PtHg₄ (Im3̄m) by r2SCAN -> electrons per atom (filled shells, Pt 5d) 9.3, band centre from the Fermi level (filled shells, Pt 5d) -3.25 eV, electrons per atom (filled shells, Hg 5d) 10, band centre from the Fermi level (filled shells, Hg 5d) -7.41 eV
Ag₂Hf(PO₄)₂ (P3̄) by r2SCAN -> electrons per atom (filled shells, Ag 4d) 9.9, band centre from the valence band top (filled shells, Ag 4d) -0.87 eV, electrons per atom (filled shells, Hf 5d) 1.7, band centre from the valence band top (filled shells, Hf 5d) -4.84 eV, electrons per atom (filled shells, P 3p) 1.1, band centre from the valence band top (filled shells, P 3p) -5.78 eV
HfMn₂Ge₂ (I4/mmm) by r2SCAN -> electrons per atom (filled shells, Ge 4p) 3.1, band centre from the Fermi level (filled shells, Ge 4p) -4.04 eV
NbNi₉Ge₂ (P4/mmm) by r2SCAN -> electrons per atom (filled shells, Nb 4d) 4.4, band centre from the Fermi level (filled shells, Nb 4d) -3.91 eV, electrons per atom (filled shells, Ni 3d) 8.9, band centre from the Fermi level (filled shells, Ni 3d) -2.36 eV, electrons per atom (filled shells, Ge 4s) 1.5, band centre from the Fermi level (filled shells, Ge 4s) -10.11 eV
EuV₂PoO₈ (I4̄m2) by r2SCAN -> electrons per atom (filled shells, Eu 5d) 1.0, band centre from the valence band top (filled shells, Eu 5d) -5.46 eV, electrons per atom (filled shells, Eu 4f) 6.6, band centre from the valence band top (filled shells, Eu 4f) -0.20 eV, electrons per atom (filled shells, V 3d) 2.9, band centre from the valence band top (filled shells, V 3d) -5.87 eV
Ba₂La₃Cu₂CmO₁₀ (Amm2) by r2SCAN+U -> electrons per atom (filled shells, O 2p) 5.0, band centre from the valence band top (filled shells, O 2p) -2.30 eV
V₄Ga₃Al (Pm) by r2SCAN -> electrons per atom (filled shells, Al 3p) 2.3, band centre from the Fermi level (filled shells, Al 3p) -3.84 eV
Y₃Cu₃Ga₈ (Immm) by r2SCAN -> electrons per atom (filled shells, Ga 4p) 2.3, band centre from the Fermi level (filled shells, Ga 4p) -3.72 eV
BaSnS2 (P21/c) by r2SCAN+rVV10 -> electrons per atom (filled shells, Ba 5p) 6.0, band centre from the valence band top (filled shells, Ba 5p) -12.46 eV, electrons per atom (filled shells, Sn 5s) 1.7, band centre from the valence band top (filled shells, Sn 5s) -5.44 eV, electrons per atom (filled shells, Sn 5p) 2.0, electrons per atom (filled shells, S 3p) 5.0
CoNi₂Pt₆ (Fmmm) by r2SCAN -> electrons per atom (filled shells, Co 3d) 7.5, band centre from the Fermi level (filled shells, Co 3d) -2.93 eV, electrons per atom (filled shells, Ni 3d) 8.7, band centre from the Fermi level (filled shells, Ni 3d) -2.24 eV, electrons per atom (filled shells, Pt 5d) 9.0, band centre from the Fermi level (filled shells, Pt 5d) -3.50 eV
Pb₂(HF₂)(PF₆)F₂ (P1̄) by r2SCAN+rVV10 -> electrons per atom (filled shells, Pb 6s) 1.9, band centre from the valence band top (filled shells, Pb 6s) -3.85 eV, electrons per atom (filled shells, Pb 6p) 0.7, band centre from the valence band top (filled shells, Pb 6p) -2.95 eV, electrons per atom (filled shells, P 3p) 0.8, band centre from the valence band top (filled shells, P 3p) -6.94 eV
C₃₀H₁₄CuF₈O₄ (P1̄) by r2SCAN+rVV10 -> electrons per atom (filled shells, O 2p) 4.7, band centre from the valence band top (filled shells, O 2p) -4.45 eV, electrons per atom (filled shells, F 2p) 5.2, band centre from the valence band top (filled shells, F 2p) -6.27 eV
RhIr₂Pd (R3̄m) by r2SCAN -> electrons per atom (filled shells, Rh 4d) 8.1, band centre from the Fermi level (filled shells, Rh 4d) -3.44 eV, electrons per atom (filled shells, Ir 5d) 7.8, band centre from the Fermi level (filled shells, Ir 5d) -3.56 eV, electrons per atom (filled shells, Pd 4d) 9.2, band centre from the Fermi level (filled shells, Pd 4d) -3.25 eV
SrPdZnGe₂ (I4̄m2) by r2SCAN -> electrons per atom (filled shells, Ge 4p) 3.4, band centre from the Fermi level (filled shells, Ge 4p) -2.86 eV
YIr₄In (F4̄3m) by r2SCAN -> electrons per atom (filled shells, In 5p) 2.0, band centre from the Fermi level (filled shells, In 5p) -4.15 eV
Sr3MgZn8 (R3m) by r2SCAN -> electrons per atom (filled shells, Zn 3d) 10, band centre from the Fermi level (filled shells, Zn 3d) -7.35 eV